Computed values

Within DFT-r2SCAN, the (100) facet of Y₂Mo₂Ge₂C (space group C2/m, No. 12) (d_slab = 4.6 Å) is found to have a WF of 3.60 eV. Within DFT-r2SCAN, the (10-11) surface of Sc2Hf2Co3 (space group R-3m) (11.2 Å film) is found to have a WF of 3.20 eV. Within DFT-PBEsol, the (110) facet of RhAg₃Zn₄ (space group P4/mmm, No. 123) (d_slab = 8.6 Å) is found to have a WF of 4.75 eV. Within DFT-PBEsol, a (100) film of Nb4SiBi2 (about 10 Å thick (on the ordered crystal's own axes), with Ta for the outermost Nb) is found to have a WF of 4.41 eV. Within r2SCAN+SOC, the (100) facet of TiSbTe (space group Immm, No. 71) (d_slab = 11.1 Å) is found to have a WF of 4.38 eV. A (101)-oriented film of SrNi₄Sn₂ (ca. 8 Å thick, outermost nickel exchanged for platinum) was studied in DFT-r2SCAN, where its WF equals 3.81 eV. The (101) facet of Hf₄CuZn (space group P4/mcc, No. 124) (d_slab = 7.9 Å) was studied in DFT-HSE06, where its WF equals 3.77 eV. The (100) facet of TiAl₃N₄ (space group I4/mmm, No. 139) (d_slab = 4.1 Å) was studied in DFT-r2SCAN, where its WF equals 2.08 eV. Within DFT-HSE06, a (100)-oriented film of InGa₃ (~8 Å slab cut parallel to {110} of the tetragonal parent structure, with Zn occupying the outermost Ga sites) is found to have a WF of 4.23 eV. Within DFT-PBEsol, the (010) facet of WCo₅Pt₆ (space group Cmmm, No. 65) (d_slab = 5.7 Å) is found to have a WF of 5.12 eV. The (101) surface of CeCuOTe (space group P4/nmm) (11.1 Å film) was studied in optPBE-vdW, where its WF equals 3.78 eV. Within r2SCAN+D3(BJ), the (100) facet of LaIrAl₃ (space group I4mm, No. 107) (d_slab = 4.3 Å) is found to have a WF of 3.01 eV.